Compound & System & Method & Remark & Result \\
\hline
one nitrogen atom per cell adsorbed on Si-terminated fluorite CoSi2(100) & slab cell with in-plane area A = 113 Å^2 & r²SCAN + Boltzmann transport & this method missed its lab check on pure metals; the bare face reconstructs in this cell; includes a change of the whole surface's reconstruction & non-specularity 1 − p of electron scattering (0 if specular) 0.571; Δρ·d per surface, thick-film limit 9.36 μΩ cm nm; non-specular (diffuse) scattering cross section per defect -7.1 Å²; defect contribution to resistivity times film thickness, relative to the clean surface and normalized to 1 defect/nm² -1.15 μΩ cm nm \\
bcc W(100) slab with one S adsorbate atom per surface supercell & slab cell with in-plane area A = 161 Å^2 & r²SCAN + Boltzmann transport & this method missed its lab check; the bare face reconstructs in this cell & non-specularity 1 − p of electron scattering (0 if specular) 0.607; Δρ·d per surface, thick-film limit 11.82 μΩ cm nm; non-specular (diffuse) scattering cross section per defect 29.1 Å²; defect contribution to resistivity times film thickness, relative to the clean surface and normalized to 1 defect/nm² 5.65 μΩ cm nm \\
bcc Mo(211) slab with one Cl adsorbate atom per surface supercell & slab cell with in-plane area A = 146 Å^2 & PBEsol + Boltzmann transport & the same calculation in r2SCAN missed its lab check & non-specularity 1 − p of electron scattering (0 if specular) 0.503; excess resistivity × film thickness per surface, thick-film limit, mean over current directions 5.60 μΩ cm nm; dρ/d(1/t) per surface in the thick-film limit, J ∥ [1-1-1] 4.74 μΩ cm nm; dρ/d(1/t) per surface in the thick-film limit, J ∥ [01-1] 6.45 μΩ cm nm; non-specular (diffuse) scattering cross section per defect 11.0 Å²; defect contribution to resistivity times film thickness, relative to the clean surface and normalized to 1 defect/nm² 1.23 μΩ cm nm \\
ThSi2-type LaSi2(100) with a flat, clean surface & primitive surface cell & LAK + Boltzmann transport & the same calculation in r2SCAN missed its lab check on pure metals; a lower electronic state was found but not used & non-specularity 1 − p of electron scattering (0 if specular) 0.471; excess resistivity × film thickness per surface, thick-film limit, mean over current directions 13.36 μΩ cm nm; dρ/d(1/t) per surface in the thick-film limit, J ∥ [010] 8.63 μΩ cm nm; dρ/d(1/t) per surface in the thick-film limit, J ∥ [001] 18.10 μΩ cm nm; unrelaxed 1 − p, with p the Fuchs specularity parameter (0 for specular reflection) 0.537; fully diffuse value of one surface's contribution to (ρ − ρ0)d in a thick film 28.38 μΩ cm nm \\
fcc Ir(111) with one adsorbed Ta atom per cell & 102 Å² surface cell & LAK + Boltzmann transport & the same calculation in r2SCAN missed its lab check & non-specularity 1 − p of electron scattering (0 if specular) 0.728; Δρ·d per surface, thick-film limit 4.31 μΩ cm nm; non-specular (diffuse) scattering cross section per defect 25.6 Å²; defect contribution to resistivity times film thickness, relative to the clean surface and normalized to 1 defect/nm² 1.52 μΩ cm nm \\
RuAl(110) surface (CsCl prototype) with one oxygen adatom per simulation cell & slab cell with in-plane area A = 101 Å^2 & PBEsol + Boltzmann transport & the same calculation in r2SCAN missed its lab check on pure metals & non-specularity 1 − p of electron scattering (0 if specular) 0.602; excess resistivity × film thickness per surface, thick-film limit, mean over current directions 6.54 μΩ cm nm; dρ/d(1/t) per surface in the thick-film limit, J ∥ [001] 2.43 μΩ cm nm; dρ/d(1/t) per surface in the thick-film limit, J ∥ [1-10] 10.67 μΩ cm nm; non-specular (diffuse) scattering cross section per defect 18.4 Å²; defect contribution to resistivity times film thickness, relative to the clean surface and normalized to 1 defect/nm² 2.00 μΩ cm nm \\
fcc Al(111) surface covered by a thin SiC layer quenched from the melt & layer with 43 atoms nm⁻², mean of 2 structures, cell cross-section 111 Å² & PBEsol + Boltzmann transport & the same calculation in r2SCAN missed its lab check; a learned potential made the layer & non-specularity 1 − p of electron scattering (0 if specular) 0.963; Δρ·d per surface, thick-film limit 8.60 μΩ cm nm \\
PdSi(010) surface (MnP prototype) with one oxygen adatom per simulation cell & slab cell with in-plane area A = 137 Å^2 & PBEsol + Boltzmann transport & the same calculation in r2SCAN missed its lab check on pure metals & non-specularity 1 − p of electron scattering (0 if specular) 0.712; excess resistivity × film thickness per surface, thick-film limit, mean over current directions 16.65 μΩ cm nm; dρ/d(1/t) per surface in the thick-film limit, J ∥ [100] 13.16 μΩ cm nm; dρ/d(1/t) per surface in the thick-film limit, J ∥ [001] 20.12 μΩ cm nm; non-specular (diffuse) scattering cross section per defect 37.6 Å²; defect contribution to resistivity times film thickness, relative to the clean surface and normalized to 1 defect/nm² 8.78 μΩ cm nm \\